DFT results

| Crystal | Space group | Case | Functional | Remark | Result |
|---|---|---|---|---|---|
| Cr2GeC MAX phase | P63/mmc | double counting: fixed, bands: r2scan, kelvin: 600 | r²SCAN+DMFT at 600 K with a fixed double counting | - | relative DMFT spectral weight of the magnetic ions at the poorer gap edge (taken as 0 for no gap or a gap set by a wide band) 0.00 % |
| cubic BaCl2 | Fm-3m | - | r²SCAN+rVV10 | - | calculated smallest direct band-gap energy Eg,dir 5.98 eV |
| Ti2FeRh4AlB2 | P4/mbm | - | r²SCAN | - | ρ 8.47 g/cm³; cohesive energy Ec 6.01 eV/atom; electronic DOS g(EF) 0.276 per eV per atom |
| Ba2TiSiO6 | R-3m | - | r²SCAN | - | average volume per atom 12.4 Å^3/atom |
| Ta3Fe2Si | P2/m | - | r²SCAN | - | net spin moment 0.00 μ_B/atom |
| Nd2PdPb | I4/mcm | - | r²SCAN | 4f levels left out | calculated band-gap energy 0.00 eV |
| Bi2PoTe2 | P21/m | - | r²SCAN+rVV10 | - | calculated smallest direct band-gap energy Eg,dir 0.49 eV |
| RbEuS2 | R-3m | (01-18) surface plane | r²SCAN | - | surface energy per unit area 0.52 J/m^2 |
| AlGe4 | I41/a | - | r²SCAN | - | ρ 4.51 g/cm³; energy relative to competing phases 92 meV/atom; cohesive energy Ec 3.73 eV/atom; electronic DOS g(EF) 0.38 per eV per atom |
| Ni3GeS5 | P3m1 | - | r²SCAN+rVV10 | - | ρ 4.57 g/cm³; energy relative to competing phases 28 meV/atom; cohesive energy Ec 4.25 eV/atom; electronic DOS g(EF) 0.04 per eV per atom |
| TiTcO4 | I41md | (100) surface plane | r²SCAN | - | ionization energy 6.07 eV |
| WCo6Ge | Fm-3m | - | r²SCAN | - | net spin moment 0.00 μ_B/atom |
| TiNb3S6 | Cmc21 | j: 0.1, double counting: fixed, bands: pbesol, kelvin: 600 | PBEsol+DMFT at 600 K with J = 0.1 eV and a fixed double counting | - | relative DMFT spectral weight of the magnetic ions at the poorer gap edge (taken as 0 for no gap or a gap set by a wide band) 0.00 % |
| Mn4Cu2Au2N | I4/mmm | (100) surface | r²SCAN | - | E_vac − EF 4.09 eV |
| BaTe2O7 | P2/c | - | a fit to the RPA's screening (on r²SCAN's bands) | - | inverse screening radius 1.39 Å⁻¹ |
| CrIr2MoO10 | Pc | - | r²SCAN | the magnetic order is undecided | net spin moment 0.00 μ_B/atom |
| K4Fe3AlO8 | Cc | - | r²SCAN+U | - | energy lowering from the most stable collinear to a spiral spin structure 6.2 meV per magnetic atom; twist rate of the spin spiral 201 ° per nm; real-space periodicity of the spiral magnetic order 18 angstrom; canting angle from collinear alignment of the spin spiral's closest spins that rotate relative to each other 77 ° |
| NiGe2 | Cmce | no spin | r²SCAN | - | average volume per atom 14.8 Å^3/atom |
| K2Cu3O4 | C2/m | - | r²SCANh | - | formation energy per atom -0.96 eV/atom |
| AuInGa2O6 | C2/m | - | r²SCAN | - | average volume per atom 11.7 Å^3/atom |
| PNO5 | P-1 | - | r²SCAN+rVV10 | - | calculated smallest direct band-gap energy Eg,dir 2.72 eV |
| Sr2LaTi3H3O6 | P63/mmc | - | r²SCAN | - | formation energy per atom -2.46 eV/atom |
| LaScN2 | C2/m | - | r²SCAN | - | net spin moment 0.00 μ_B/atom |
| KNaTi2Te4 | P-3m1 | (10-11) surface plane | r²SCAN | - | surface energy per unit area 0.29 J/m^2 |
| Ba2CuTaTe5 | P1 | - | r²SCAN | - | average volume per atom 32.1 Å^3/atom |
| NbWCo2 | P-3 | - | r²SCAN | - | saturation magnetization 0.63 T; magnitude of the spin polarization at the Fermi level 21 %; energy of the lowest non-ferromagnetic order relative to the ferromagnetic state -10 meV per magnetic atom |
| NaLaTaMoO6 | P21 | - | HSE06 | - | calculated band-gap energy 2.44 eV |
| C8HS | P1 | - | HSE06 | - | calculated band-gap energy 0.13 eV |
| Mo3B2 | P4/mbm | - | r²SCAN | - | shear modulus 186 GPa; Young's modulus 467 GPa |
| Co12Rh13H7 | R-3m | - | r²SCAN | - | largest atomic magnetic moment 2.05 Bohr magnetons; saturation magnetization 1.14 T; magnitude of the spin polarization at the Fermi level 58 %; energy of the lowest non-ferromagnetic order relative to the ferromagnetic state 109 meV per magnetic atom |
| La2Si3 | Fmmm | - | r²SCAN | - | calculated band-gap energy 0.00 eV |
| CsIn3Te4 | P4/mcc | - | r²SCAN+rVV10 | - | formation energy per atom -0.64 eV/atom |